crystal & system & theory & remark & result \\
\hline
amorphous In-Zn oxide (In:Zn = 1:1) & O atom (bonded to 2 In and 2 Zn; 3.98 Å from the defect) at interstitial H (charge -1; as H on metal; nearest metals In at 1.8 Å, Zn at 2.6 Å, In at 3.1 Å, Zn at 3.1 Å and Zn at 3.1 Å) & r2SCAN & such values missed their lab check; a learned potential made the glass; usually not the lowest form at this charge & quadrupole coupling C_Q of ¹⁷O -3.33 MHz; field-gradient asymmetry η 0.27 \\
gas-phase dissociative ionization e⁻ + PtMe3(NH2) → PtMe2(NH2) + CH3⁺ + 2 e⁻ & - & r2SCAN-D4//ωB97X-D3(BJ) & not checked against measurements & thermochemical threshold energy at 0 K 11.98 eV \\
free-standing ZrO2 slab (parent phase: antipolar orthorhombic Pbca, orientation: (001), cation layers: 6) & indexed on a 10.1 × 5.3 × 5.1 Å cell, clean surfaces, 1 Ti substituting for Zr per 53 Å² cell, dopants in the surface cation layer & LDA on r2SCAN+rVV10 geometries & the same calculation in r2SCAN+rVV10 missed its lab check & segregation energy from the film's middle (negative if favorable) -0.900 eV per Ti \\
reaction Ge(GeH3)(OH)2-GeH3 + H2O (Ge-Ge cleavage, aqueous, Ge cluster model) & no additional explicit H2O molecules, 1 mol/L etchant, direct route without an adduct & ωB97M-V/C-PCM//B3LYP-D4 & this method missed its lab check; the change with temperature is unreliable; ωB97M-V's barriers for Ge and SiGe are far above those from measured etch rates & log10 of the Eyring rate per bond in s⁻¹ (80 °C, in pure water) -12.5; log10 of the Eyring rate per bond in s⁻¹ (160 °C, in pure water) -8.6 \\